Simulation summary

Calculations on Ag2Al (P4/nmm) with WC (remark: doubtful) yield an average DOS within approximately ±0.2 eV of the Fermi level of 0.302 states/eV per atom.

With BEEF-vdW, we obtain for a neutral B interstitial defect in MgPd₂Cu (P4/mmm) (32 atoms per supercell, pure elements as reference) (remark: doubtful: it includes the strain energy of another functional's geometry) an E_f of 0.83 eV.

Calculations on BaBi3 (Pm-3m) with HSE06 (remark: doubtful) yield an average DOS within approximately ±0.4 eV of the Fermi level of 0.490 states/eV per atom.

Calculations on a (112̄0)-oriented surface of BaCo₂F₆ (P3̄1m) (8.0 Å slab) with HSE06 yield an E_surf of 0.49 J/m2.